First-principles data

Formula	Space group	Case	Functional	Remark	Computed energy band gap [eV]
Ba2CuNi	R3m, #160	(11-20) facet, 6.4-Å-thick slab	r²SCAN+rVV10	-	0.00
NbS10W4	Cm, #8	-	HSE06+D3(BJ)	-	0.00
Ag4Ti3	I4/mmm, #139	-	r2SCAN meta-GGA	-	0.00
TaW3	Immm	(010) surface, 9.0 Å film	DFT (PBEsol)	-	0.00
Sc2TiO5	Cmcm	(001) surface, 5.0 Å film	DFT (PBEsol)	-	3.14
CoNi3	R-3m, #166	(11-20) facet, 4.9-Å-thick slab	DFT (PBEsol)	-	0.00
BiCoLa3	R-3m, #166	-	OFR2	-	0.00
Ba4Bi3Li4Sb	I4mm, #107	-	TPSSh	-	0.68
RbCuMnTe2	F222	-	HSE06 hybrid DFT	-	1.77
Br3CaTl	P2_1/m, #11	2D form, 2-layer	HSE06 hybrid DFT	-	4.71
AuCaLaPd	F-43m, #216	(110) facet, 7.6-Å-thick slab	HSE06 hybrid DFT	-	0.00
LaO4Sr	Cm, #8	-	HISS	-	0.00
Cu2Pt	P-3m1, #164	(10-10) facet, 11.6-Å-thick slab	DFT-LDA	-	0.00
Pb4SeTe3	Cmmm, #65	-	B1WC	-	1.05
half-Heusler TiIrAs	F-43m	(110) surface, 10.4 Å film	r²SCAN+SOC	doubtful: the gap is so narrow that the bands may be crossed or inverted	0.02
SiTeV	P4/nmm, #129	2D form, 1L	rMS-RPBEl	-	0.00